First-principles data

When the gas-phase reaction Nb(CF3)Cl4 → NbCl4 + CF3 is calculated with PBE0-D3(BJ), the reactant Nb-C distance to the leaving group is 2.264 angstrom, the total WMBO to the leaving ligand is 0.71, the relaxed bond force constant k_relaxed for the bond that dissociates is 150 N/m, the net charge on the dissociating ligand in the undissociated reactant from Bader analysis is -0.43 e and the non-ZPE-corrected dissociation energy to fragments in their unrelaxed geometries is 210 kJ mol⁻¹.
When the gas-phase reaction NbMe5 → NbMe4 + Me is calculated with PBE0-D3(BJ), the reactant Nb-C distance to the leaving group is 2.163 angstrom, the total WMBO to the leaving ligand is 0.90, the relaxed bond force constant k_relaxed for the bond that dissociates is 179 N/m, the net charge on the dissociating ligand in the undissociated reactant from Bader analysis is -0.42 e and the non-ZPE-corrected dissociation energy to fragments in their unrelaxed geometries is 293 kJ mol⁻¹.